First-principles data

Task: estimate the r²SCAN+D3(BJ) result for a two-dimensional structure of In3Ga3Se4Te2 (Cm) (number of layers: 1).
Answer: mean electron mass 0.19 m_e

Task: estimate the HSE06 result for Ag3BrI2 (Imm2).
Answer: mean electron mass 0.23 m_e

Task: estimate the r²SCAN+D3(BJ) result for ZrSn4S2Se8 (Cm).
Answer: mean electron mass 0.62 m_e

Q: What does PBEsol give for CaAgAuSiS4 (C2)?
A: The mean electron mass is 0.30 m_e.

Task: estimate the MS1 result for Rb3NbS2Te2 (Fmm2).
Answer: mean electron mass 1.11 m_e

Task: estimate the r2SCAN result for Cs2SrSn2Se4 (C2/m).
Answer: mean electron mass 0.36 m_e

Q: What does LDA give for Sr3SeTeS (C2/m) (remark: doubtful)?
A: The mean electron mass is 0.39 m_e.

Q: What does rVV10 give for a two-dimensional structure of YGaI4 (C2/m) (number of layers: 1) (remark: doubtful)?
A: The mean electron mass is 0.68 m_e.

Q: What does PBEsol give for Al4N3P (Pm)?
A: The mean electron mass is 0.25 m_e.

Task: estimate the PBEsol result for Cs2CuAgO2 (Fmmm).
Answer: mean electron mass 0.39 m_e

Task: estimate the HSE06+D3 result for SiSe (Cmc21) (remark: doubtful).
Answer: mean electron mass 0.31 m_e

Task: estimate the r²SCAN+D3(BJ) result for Ti2Pt2S6TeSe (P1) (remark: doubtful: the gap is so narrow that the bands may be inverted).
Answer: mean electron mass 0.43 m_e

Q: What does r²SCAN+D3(BJ) give for a two-dimensional structure of AuI (C2/m) (number of layers: 1)?
A: The mean electron mass is 1.16 m_e.

Task: estimate the r2SCAN result for Sb3AsSe8 (Cm).
Answer: mean electron mass 0.32 m_e

Q: What does LDA give for KNaTeBr6 (P312) (remark: doubtful)?
A: The mean electron mass is 1.79 m_e.

Task: estimate the r2SCAN result for Ba3SrSn2Te6 (P1) (remark: doubtful).
Answer: mean electron mass 0.33 m_e

Q: What does HLE16 give for InGaSSe (Pmn21)?
A: The mean electron mass is 0.34 m_e.

Task: estimate the BEEF-vdW result for Al3GaS4I4 (Cm).
Answer: mean electron mass 0.56 m_e

Q: What does r2SCAN give for In3Ga3P4Sb2 (Cm)?
A: The mean electron mass is 0.07 m_e.

Task: estimate the r²SCAN+D3(BJ) result for Ge6As4SbP (Cm).
Answer: mean electron mass 0.17 m_e

Task: estimate the vdW-DF result for Sr6Si2SO (C2/m).
Answer: mean electron mass 0.18 m_e

Task: estimate the revTPSS result for Rb3Te2Se (P3).
Answer: mean electron mass 0.28 m_e

Q: What does r²SCAN+D3(BJ) give for a two-dimensional structure of BiSb3SeTe5 (Cm) (number of layers: 1)?
A: The mean electron mass is 0.12 m_e.

Q: What does rev-vdW-DF2 give for a sheet of WMoSSe3 (P21/m) (1 layer) (remark: doubtful)?
A: The mean electron mass is 0.71 m_e.

Q: What does LDA give for In2AlGa3P4As2 (C2)?
A: The mean electron mass is 0.06 m_e.

Task: estimate the r2SCAN result for Li2RaSnSe4 (I-42m).
Answer: mean electron mass 0.49 m_e

Q: What does LDA give for Mg2SeIBr (C2/m) (remark: doubtful)?
A: The mean electron mass is 0.38 m_e.

Q: What does PBEsol give for RbAgS3 (C2/c)?
A: The mean electron mass is 0.41 m_e.

Task: estimate the r²SCAN+rVV10 result for TaMnFeSn (F-43m) (remark: doubtful).
Answer: mean electron mass 1.51 m_e

Q: What does LDA give for BaAg2HfSe4 (I222)?
A: The mean electron mass is 0.48 m_e.

Task: estimate the r2SCAN result for Pb2Ca2SbBiS (I4mm).
Answer: mean electron mass 0.26 m_e

Q: What does r2SCAN give for Ca5MnP4 (Cm) (remark: not the ground state)?
A: The mean electron mass is 4.82 m_e.